Simulation summary

monoclinic Nb7Mo3 (space group C2/m) by DFT (r2SCAN) -> mass per unit volume 9.081 g/cc, ⟨dNN⟩ 2.759 angstrom, cell length a 13.39 angstrom, b 4.632 angstrom, c 5.581 angstrom, conventional unit cell angle β 97.69 degrees
tetragonal NbCa2O4 (space group I4/mmm) by DFT (r2SCAN) -> mass per unit volume 4.161 g/cc, ⟨dNN⟩ 2.065 angstrom, cell length a 3.975 angstrom, c 11.98 angstrom, average nearest-neighbor distance at the 9-coordinate Ca site 2.676 angstrom
Sn6CSe2 (space group C2/m) by DFT-PBEsol -> mass per unit volume 6.882 g/cc, ⟨dNN⟩ 2.595 angstrom, cell length a 11.38 angstrom, b 3.579 angstrom, c 10.52 angstrom, conventional unit cell angle β 96.76 degrees
triclinic Zn2Be2HgSTe4 (space group P1) by DFT (r2SCAN) -> mass per unit volume 5.882 g/cc, ⟨dNN⟩ 2.407 angstrom, cell length a 7.166 angstrom, b 7.188 angstrom, c 10.96 angstrom, average nearest-neighbor distance at the 4-coordinate Be site 2.431 angstrom
orthorhombic Sn2Pd5Ag5 (space group Pmmm), ordered Pmmm structure with 33% unlike-atom pairs by DFT (r2SCAN) -> mass per unit volume 10.68 g/cc, ⟨dNN⟩ 2.820 angstrom, cell length a 4.175 angstrom, b 4.177 angstrom, c 11.66 angstrom
hexagonal Sn2AlFe3 (space group P6/mmm) by DFT-PBEsol -> mass per unit volume 7.359 g/cc, ⟨dNN⟩ 2.569 angstrom, cell length a 5.076 angstrom, c 4.369 angstrom, average nearest-neighbor distance at the 6-coordinate Al site 2.538 angstrom
Ta2NbIr3In3 (space group Amm2) by DFT (r2SCAN) -> mass per unit volume 14.74 g/cc, ⟨dNN⟩ 2.771 angstrom, cell length a 2.985 angstrom, b 13.40 angstrom, c 7.748 angstrom, average nearest-neighbor distance at the 12-coordinate In site 2.915 angstrom
triclinic ordered Zr0.5Ti0.5Se3 (space group P-1) by r2SCAN+D3(BJ) -> mass per unit volume 5.580 g/cc, ⟨dNN⟩ 2.485 angstrom, cell length a 6.484 angstrom, b 6.511 angstrom, c 10.05 angstrom, average nearest-neighbor distance at the 4-coordinate Se site 2.711 angstrom
tetragonal CCl4 (space group I-42m) by HSE06+D3 -> mass per unit volume 1.809 g/cc, ⟨dNN⟩ 1.757 angstrom, cell length a 5.589 angstrom, c 9.040 angstrom, mean radius of the first coordination shell around the chlorine site 1.757 angstrom
cubic Au3PS4 (space group P-43m) by DFT-PBEsol -> mass per unit volume 7.590 g/cc, ⟨dNN⟩ 2.244 angstrom, cell length a 5.475 angstrom, average nearest-neighbor distance at the 4-coordinate Au site 2.471 angstrom
tetragonal Ni4W5 (space group I4/mmm) by DFT-PBEsol -> mass per unit volume 15.96 g/cc, ⟨dNN⟩ 2.585 angstrom, cell length a 8.220 angstrom, c 3.553 angstrom, average nearest-neighbor distance at the 12-coordinate W site 2.681 angstrom
orthorhombic Cu5PS4Cl2 (space group Amm2) by DFT-PBEsol -> mass per unit volume 4.571 g/cc, ⟨dNN⟩ 2.194 angstrom, cell length a 6.801 angstrom, b 10.36 angstrom, c 5.648 angstrom, mean radius of the first coordination shell around the copper site 2.309 angstrom